Simulation summary

PBEsol run on Si: silicon with 2 Sn added and 3 Si removed, structure 15a9cc finished: energy relative to the starting structure = -0.41 eV